{"compound": "hexagonal GaN", "system": "Al_Ga-Sc_Ga, charge 0, atom: Al with 4 N at 1.88 to 1.91 Å, part of the defect", "method": "r2SCAN ΔSCF", "remark": "such values missed their lab check, which had only other elements", "core-level Al 2p binding-energy shift (relative to Al on Ga's site at charge 0) [eV]": -0.06, "initial-state part of the Al 2p shift (relative to Al on Ga's site at charge 0) [eV]": -0.05, "final-state (screening) part of the Al 2p shift (relative to Al on Ga's site at charge 0) [eV]": -0.01}
{"compound": "C", "space_group": "Fd-3m", "system": "Al on C's site next to Al on C's site, charge 0, atom: Al with 6 C at 1.84 to 2.33 Å and 1 Al at 2.21 Å, part of the defect", "method": "HSE06 ΔSCF on r2SCAN geometries", "remark": "such values missed their lab check, which had only other elements; one k-point can split like atoms by about 0.3 eV", "core-level Al 2p binding-energy shift (relative to Al on C's site at charge -1) [eV]": 2.24}
{"compound": "wurtzite AlN", "system": "Li_Al-V_N, charge +1, atom: Al with 4 N at 1.81 to 2.24 Å and 1 Al at 2.64 Å, 2.6 Å from the defect", "method": "PBEsol ΔSCF on r2SCAN geometries", "remark": "such values missed their lab check, which had only other elements", "core-level Al 2p binding-energy shift (relative to the perfect crystal) [eV]": 1.01}
{"compound": "Al2O3 on Si(001)", "system": "Al atom (bonded to 5 O at 1.82 to 1.92 Å; 1.9 Å from the defect's centre; 4.9 Å into the amorphous Al2O3 from the interface) at an O vacancy (charge +2; 4.3 Å into the amorphous Al2O3 from the interface) in a stack", "method": "r2SCAN ΔSCF on HSE06 geometries", "remark": "atoms' shifts narrowly missed their lab check; one small model of the interface; includes a wider rearrangement of the stack; an unsure alignment; the frozen core made Al's shifts 12% off in test molecules", "core-level Al 2p binding-energy shift (relative to the same atom without the defect) [eV]": 0.90}
{"compound": "amorphous Al2O3 on amorphous SiO2", "system": "Al atom (bonded to 5 O at 1.74 to 1.90 Å; 2.5 Å from the defect's centre; 4.8 Å into the amorphous Al2O3 from the interface) at an O vacancy (charge +2; 3.7 Å into the amorphous Al2O3 from the interface) in a stack", "method": "HSE06 ΔSCF", "remark": "atoms' shifts narrowly missed their lab check; one small model of the interface; includes a wider rearrangement of the stack; the frozen core made Al's shifts 12% off in test molecules", "core-level Al 2p binding-energy shift (relative to the mean line inside the amorphous Al2O3 without the defect) [eV]": 0.95}
{"compound": "rock-salt MgO", "system": "Al_Mg-Li_Mg, charge 0, atom: Al with 6 O at 1.93 to 2.02 Å, part of the defect", "method": "r2SCAN ΔSCF", "remark": "such values missed their lab check, which had only other elements", "core-level Al 2p binding-energy shift (relative to Al on Mg's site at charge +1) [eV]": -0.43, "initial-state part of the Al 2p shift (relative to Al on Mg's site at charge +1) [eV]": -0.43, "final-state (screening) part of the Al 2p shift (relative to Al on Mg's site at charge +1) [eV]": 0.00}
{"compound": "Ti3AlC(001)/amorphous HfO2/Ti3AlC(001)", "system": "Al atom (bonded to 1 O at 1.85 Å and 6 Ti at 2.73 to 2.85 Å; bonded to the added O; 0.3 Å into the electrode from the electrode's outer plane) at interstitial O (1.2 Å outside the electrode's outer plane) in a stack", "method": "PBEsol ΔSCF on r2SCAN geometries", "remark": "atoms' shifts narrowly missed their lab check; one small model of the interface; includes a wider rearrangement of the stack; the stack's own moments are left out; the frozen core made Al's shifts 12% off in test molecules", "core-level Al 2p binding-energy shift (relative to the mean line inside the electrode without the defect) [eV]": 0.06, "initial-state part of the Al 2p shift (relative to the mean line inside the electrode without the defect) [eV]": 0.02, "final-state (screening) part of the Al 2p shift (relative to the mean line inside the electrode without the defect) [eV]": 0.04}
{"compound": "Al2O3 on cation-terminated In0.5Ga0.5As(001)", "system": "Al atom (bonded to 4 O at 1.69 to 1.97 Å; 2.8 Å from the defect's centre; 3.4 Å into the amorphous Al2O3 from the interface) at an O vacancy (charge +2; 0.8 Å into the amorphous Al2O3 from the interface) in a stack", "method": "HSE06 ΔSCF", "remark": "atoms' shifts narrowly missed their lab check; one small model of the interface; the alloy is an ordered stand-in; atoms move off their sites; the frozen core made Al's shifts 12% off in test molecules", "core-level Al 2p binding-energy shift (relative to the same atom without the defect) [eV]": 1.02}